First-principles data

When an Al vacancy near the interface of pseudomorphic Al0.25Ga0.75N on GaN(0001) (3.5 Å into the Al0.25Ga0.75N from interface 2, the N face, (000-1), of GaN against Al0.25Ga0.75N, at a site bonded to 4 N) is calculated with r²SCAN (remark: one site in one model; the same calculation in HSE06 missed its lab check), the E$_{t}$ − E$_{v}$ (0/-1), GaN is 0.92 eV, the E$_{t}$ − E$_{v}$ (-1/-2), GaN is 1.31 eV and the E$_{t}$ − E$_{v}$ (-2/-3), GaN is 1.68 eV.
When a near-interface H_i at the GaN(1$\bar{1}$00)/Si$_{3}$N$_{4}$ interface (d = 3.4 Å from interface 2 into a-Si$_{3}$N$_{4}$, bonding: 1 N (q = +1), 1 Si (q = -1)) is calculated with r²SCAN (remark: one site in one model; one charge is only metastable; not converged with the cell's size; the same calculation in HSE06 missed its lab check), the E$_{t}$ − E$_{v}$ (+1/-1), GaN is 3.08 eV.
We ran TASK on C on Ga's site with added H near the interface of Al2O3 on GaN(0001) (3.3 Å into the GaN from interface 1, the Ga face, (0001), of GaN against Al2O3) (remark: one site in one model; the passivant doesn't stay bonded at the defect; the same calculation in HSE06 missed its lab check) and found that its E$_{t}$ − E$_{v}$ (+2/0), GaN is 1.86 eV.
We ran HISS on a near-interface O_i at the GaN(0001)/Al$_{2}$SiO$_{5}$ interface (3.1 Å into the amorphous Al2SiO5 from interface 2, the N face, (000-1), of GaN against Al2SiO5, bonded to 1 Al + 1 O at charge +1, bonded to 1 Al + 1 Si at charge -2) (remark: one site in one model; the same calculation in HSE06 missed its lab check) and found that its E$_{t}$ − E$_{v}$ (+1/0), GaN is 0.66 eV.
When oxygen vacancy near the interface of (1$\bar{1}$00)-oriented GaN with SiO$_{2}$ (z = 2.3 Å into a-SiO$_{2}$ (z = 0 at interface 1), bonding neighbors: 2 Si) is calculated with HISS (remark: one site in one model; a metastable level in HSE06; the same calculation in HSE06 missed its lab check), the E$_{t}$ − E$_{v}$ (+2/+1), GaN is 2.23 eV and the E$_{t}$ − E$_{v}$ (+1/0), GaN is 1.30 eV.
We ran HISS on vacant Ga site near the interface of pseudomorphic Al$_{0.5}$Ga$_{0.5}$N on GaN(0001) (depth 6.2 Å in GaN, interface 1 = Ga-polar (0001) GaN meeting Al$_{0.5}$Ga$_{0.5}$N, 4 N nearest neighbours) (remark: one site in one model; a metastable level in HSE06; a broken-symmetry spin state; the same calculation in HSE06 missed its lab check) and found that its E$_{t}$ − E$_{v}$ (+1/0), GaN is 1.27 eV.
We ran TASK on nitrogen vacancy near the interface of (0001)-oriented GaN with HfO$_{2}$ (depth 1.5 Å in the GaN, Ga-polar (0001) face against HfO$_{2}$, interface 1) (remark: one site in one model; one charge is only metastable; the defect moves or rebonds away from this site; includes a wider rearrangement of the stack; the same calculation in HSE06 missed its lab check) and found that its E$_{t}$ − E$_{v}$ (+1/0), GaN is 4.51 eV and its E$_{t}$ − E$_{v}$ (+1/-1), GaN is 3.35 eV.